Simulation summary

tetragonal CaCo$_2$P$_2$ in #139, Ca 2p level, reference: calcium, in space group 225
functional: r²SCAN
E$_B$ referred to the Fermi level: 344.89 eV
core-level ΔE$_b$: -1.31 eV
initial-state contribution to the binding energy shift: -1.92 eV
core-hole screening contribution to the binding energy shift: 0.61 eV

orthorhombic TiRu$_7$O$_{16}$ in #71, O 1s level, reference: IrO2, in space group 136
functional: r²SCAN
E$_B$ referred to the Fermi level: 529.21 eV
core-level ΔE$_b$: -0.79 eV
initial-state contribution to the binding energy shift: -0.85 eV
core-hole screening contribution to the binding energy shift: 0.06 eV

Cu15Si4 in I-43d, Cu 2p core level, reference: copper, in space group 225
functional: r²SCAN
E$_B$ referred to the Fermi level: 933.34 eV
core-level ΔE$_b$: 0.64 eV
initial-state contribution to the binding energy shift: 0.55 eV
core-hole screening contribution to the binding energy shift: 0.09 eV

tetragonal Ru$_2$Al$_3$ in #139, Ru 3d level, reference: ruthenium, in space group 194
functional: r²SCAN
E$_B$ referred to the Fermi level: 279.15 eV
core-level ΔE$_b$: -0.85 eV
initial-state contribution to the binding energy shift: -1.22 eV
core-hole screening contribution to the binding energy shift: 0.38 eV

hexagonal Pt$_2$Si$_3$ in #194, Pt 4f7/2 level
functional: HSE
E$_B$ referred to the Fermi level: 71.95 eV

tetragonal ZrSnTe in #129, Sn 3d level, reference: white tin, in space group 141
functional: r²SCAN
E$_B$ referred to the Fermi level: 485.03 eV
core-level ΔE$_b$: 0.13 eV
initial-state contribution to the binding energy shift: -0.02 eV
core-hole screening contribution to the binding energy shift: 0.15 eV

Ag6GeO4(SO4) in I41/amd, Ge 3d core level, reference: germanium, in space group 227
functional: r²SCAN
E$_B$ referred to the Fermi level: 29.41 eV
core-level ΔE$_b$: 0.05 eV
initial-state contribution to the binding energy shift: -0.45 eV
core-hole screening contribution to the binding energy shift: 0.50 eV

hexagonal ZrP in P63/mmc, P 2p core level, reference: CoP, in space group 62
functional: r²SCAN
E$_B$ referred to the Fermi level: 128.14 eV
core-level ΔE$_b$: -1.36 eV
initial-state contribution to the binding energy shift: -1.60 eV
core-hole screening contribution to the binding energy shift: 0.24 eV